First-principles data

MACE-MPA-0 (machine-learned potential) run on InB2AlN4 [P3m1] finished: G_VRH = 69.32 GPa, E_VRH = 187.6 GPa, second-order elastic constant C11 = 310.4 GPa, second-order elastic constant C12 = 151.8 GPa, second-order elastic constant C13 = 130.8 GPa, second-order elastic constant C33 = 495.0 GPa
LDA run on Co2NiSn2S2 [C2/m], -2.25% biaxial strain in the (001) plane finished: net magnetic moment μ = 0.00 μB per atom
SevenNet-l3i5 (machine-learned potential) run on TiC2O6 [C222] finished: V/N = 11.4 A^3/atom
PBE+D3 run on GeSi [#166] finished: lowest Γ-point phonon frequency excluding acoustic modes (imaginary reported as negative) = 77.92 cm-1
rev-vdW-DF2 run on HfSSe [#156] finished: G_VRH = 25.85 GPa, E_VRH = 62.66 GPa, second-order elastic constant C11 = 130.3 GPa, second-order elastic constant C12 = 25.51 GPa, second-order elastic constant C13 = 8.49 GPa
GFN1-xTB (tight binding) run on Pt3TeSSe4, sheet, +1.6% uniaxial strain along a shortest lattice vector finished: strain-induced change in total energy = 1.339 meV atom⁻¹, in-plane uniaxial stress (+ tensile, − compressive) = 0.679 N/m
MACE-MPA-0 (machine-learned potential) run on CdMg6S7 [#166] finished: G_VRH = 42.30 GPa, E_VRH = 106.1 GPa, second-order elastic constant C11 = 131.2 GPa, second-order elastic constant C12 = 43.59 GPa, second-order elastic constant C13 = 40.97 GPa, second-order elastic constant C33 = 134.1 GPa
GLLB-SC run on GaO6Sc3 [#146], in the In3GaO6 lattice finished: calculated direct gap E_g,dir = 6.957 eV